Computed values

When Ag1 Ba1 Mg2 Zn1 (#107) is calculated with DFT-r2SCAN (remark: metallic, and in good metals electrons carry most of the heat), the electronic thermal conductivity from the Wiedemann–Franz law at 300 K is 32 W/m-K, the Pugh ratio (K/G) is 2.76, the longitudinal speed of sound is 3.46 km s⁻¹, the transverse sound velocity is 1.71 km s⁻¹, the Debye-averaged speed of sound is 1.92 km s⁻¹, the Debye temperature θ_D is 192 K and the κ_min is 0.43 W/m-K.
When Sc2ZrPdCu2Al3 (Amm2) is calculated with DFT-r2SCAN (remark: metallic, and in good metals electrons carry most of the heat), the electronic thermal conductivity from the Wiedemann–Franz law at 300 K is 13 W/m-K, the Pugh ratio (K/G) is 2.21, the longitudinal speed of sound is 5.90 km s⁻¹, the transverse sound velocity is 3.13 km s⁻¹, the Debye-averaged speed of sound is 3.50 km s⁻¹, the Debye temperature θ_D is 406 K and the κ_min is 1.0 W/m-K.
When Ir2 Nb3 Ti3 (#155) is calculated with DFT-r2SCAN (remark: metallic, and in good metals electrons carry most of the heat), the electronic thermal conductivity from the Wiedemann–Franz law at 300 K is 22 W/m-K, the Pugh ratio (K/G) is 2.51, the longitudinal speed of sound is 5.57 km s⁻¹, the transverse sound velocity is 2.84 km s⁻¹, the Debye-averaged speed of sound is 3.18 km s⁻¹, the Debye temperature θ_D is 374 K and the κ_min is 0.98 W/m-K.
When ordered Ta₀.₅Nb₀.₅C (#166) is calculated with DFT-r2SCAN (remark: metallic, and in good metals electrons carry most of the heat), the electronic thermal conductivity from the Wiedemann–Franz law at 300 K is 30 W/m-K, the Pugh ratio (K/G) is 1.45, the longitudinal speed of sound is 7.51 km s⁻¹, the transverse sound velocity is 4.50 km s⁻¹, the Debye-averaged speed of sound is 4.98 km s⁻¹, the Debye temperature θ_D is 663 K and the κ_min is 1.8 W/m-K.
We ran DFT-r2SCAN on Mg1 Ni1 Pd1 Sc1 (#216) (remark: metallic, and in good metals electrons carry most of the heat) and found that its electronic thermal conductivity from the Wiedemann–Franz law at 300 K is 70 W/m-K, its Pugh ratio (K/G) is 3.09, its longitudinal speed of sound is 5.05 km s⁻¹, its transverse sound velocity is 2.40 km s⁻¹, its Debye-averaged speed of sound is 2.70 km s⁻¹, its Debye temperature θ_D is 320 K and its κ_min is 0.87 W/m-K.
When Rh5 V3 (#38) is calculated with DFT-r2SCAN (remark: metallic, and in good metals electrons carry most of the heat), the electronic thermal conductivity from the Wiedemann–Franz law at 300 K is 13 W/m-K, the Pugh ratio (K/G) is 2.17, the longitudinal speed of sound is 6.31 km s⁻¹, the transverse sound velocity is 3.37 km s⁻¹, the Debye-averaged speed of sound is 3.76 km s⁻¹, the Debye temperature θ_D is 471 K and the κ_min is 1.3 W/m-K.
When YRh3Si2 (Imma) is calculated with DFT-r2SCAN (remark: metallic, and in good metals electrons carry most of the heat), the electronic thermal conductivity from the Wiedemann–Franz law at 300 K is 32 W/m-K, the Pugh ratio (K/G) is 1.82, the longitudinal speed of sound is 6.38 km s⁻¹, the transverse sound velocity is 3.59 km s⁻¹, the Debye-averaged speed of sound is 4.00 km s⁻¹, the Debye temperature θ_D is 475 K and the κ_min is 1.2 W/m-K.
When Al1 Cu1 Y4 Zn2 (#166) is calculated with DFT-r2SCAN (remark: metallic, and in good metals electrons carry most of the heat), the electronic thermal conductivity from the Wiedemann–Franz law at 300 K is 13 W/m-K, the Pugh ratio (K/G) is 1.83, the longitudinal speed of sound is 4.66 km s⁻¹, the transverse sound velocity is 2.62 km s⁻¹, the Debye-averaged speed of sound is 2.91 km s⁻¹, the Debye temperature θ_D is 307 K and the κ_min is 0.69 W/m-K.
We ran DFT-r2SCAN on Cu2 Hf1 Si2 (#139) (remark: metallic, and in good metals electrons carry most of the heat) and found that its electronic thermal conductivity from the Wiedemann–Franz law at 300 K is 28 W/m-K, its Pugh ratio (K/G) is 2.25, its longitudinal speed of sound is 5.46 km s⁻¹, its transverse sound velocity is 2.88 km s⁻¹, its Debye-averaged speed of sound is 3.22 km s⁻¹, its Debye temperature θ_D is 398 K and its κ_min is 1.1 W/m-K.
We ran DFT-r2SCAN on Ag1 Au1 Sc1 Y1 (#99) (remark: metallic, and in good metals electrons carry most of the heat) and found that its electronic thermal conductivity from the Wiedemann–Franz law at 300 K is 25 W/m-K, its Pugh ratio (K/G) is 2.76, its longitudinal speed of sound is 3.98 km s⁻¹, its transverse sound velocity is 1.97 km s⁻¹, its Debye-averaged speed of sound is 2.21 km s⁻¹, its Debye temperature θ_D is 237 K and its κ_min is 0.57 W/m-K.
We ran DFT-r2SCAN on In4 K1 (#139) (remark: metallic, and in good metals electrons carry most of the heat) and found that its electronic thermal conductivity from the Wiedemann–Franz law at 300 K is 36 W/m-K, its Pugh ratio (K/G) is 2.22, its longitudinal speed of sound is 3.05 km s⁻¹, its transverse sound velocity is 1.62 km s⁻¹, its Debye-averaged speed of sound is 1.81 km s⁻¹, its Debye temperature θ_D is 174 K and its κ_min is 0.36 W/m-K.
We ran DFT-r2SCAN on Cu2 Si2 Zr1 (#139) (remark: metallic, and in good metals electrons carry most of the heat) and found that its electronic thermal conductivity from the Wiedemann–Franz law at 300 K is 28 W/m-K, its Pugh ratio (K/G) is 2.02, its longitudinal speed of sound is 6.34 km s⁻¹, its transverse sound velocity is 3.46 km s⁻¹, its Debye-averaged speed of sound is 3.86 km s⁻¹, its Debye temperature θ_D is 474 K and its κ_min is 1.3 W/m-K.
We ran DFT-r2SCAN on Y5P4S (I4/m) (remark: metallic, and in good metals electrons carry most of the heat) and found that its electronic thermal conductivity from the Wiedemann–Franz law at 300 K is 46 W/m-K, its Pugh ratio (K/G) is 1.40, its longitudinal speed of sound is 6.38 km s⁻¹, its transverse sound velocity is 3.86 km s⁻¹, its Debye-averaged speed of sound is 4.27 km s⁻¹, its Debye temperature θ_D is 449 K and its κ_min is 0.98 W/m-K.
When Co1 Nb2 Si2 (#71) is calculated with DFT-r2SCAN (remark: metallic, and in good metals electrons carry most of the heat), the electronic thermal conductivity from the Wiedemann–Franz law at 300 K is 25 W/m-K, the Pugh ratio (K/G) is 1.57, the longitudinal speed of sound is 7.48 km s⁻¹, the transverse sound velocity is 4.39 km s⁻¹, the Debye-averaged speed of sound is 4.87 km s⁻¹, the Debye temperature θ_D is 601 K and the κ_min is 1.6 W/m-K.
When Ta4AlC3 (P63/mmc) is calculated with DFT-r2SCAN (remark: metallic, and in good metals electrons carry most of the heat), the electronic thermal conductivity from the Wiedemann–Franz law at 300 K is 15 W/m-K, the Pugh ratio (K/G) is 1.55, the longitudinal speed of sound is 6.02 km s⁻¹, the transverse sound velocity is 3.54 km s⁻¹, the Debye-averaged speed of sound is 3.93 km s⁻¹, the Debye temperature θ_D is 500 K and the κ_min is 1.3 W/m-K. Measurements on it find a transverse speed of sound of 3150 m/s, or 3.15 km/s (β).
We ran DFT-r2SCAN on Nb2 Si1 (#140) (remark: metallic, and in good metals electrons carry most of the heat) and found that its electronic thermal conductivity from the Wiedemann–Franz law at 300 K is 17 W/m-K, its Pugh ratio (K/G) is 1.86, its longitudinal speed of sound is 6.88 km s⁻¹, its transverse sound velocity is 3.85 km s⁻¹, its Debye-averaged speed of sound is 4.28 km s⁻¹, its Debye temperature θ_D is 503 K and its κ_min is 1.3 W/m-K.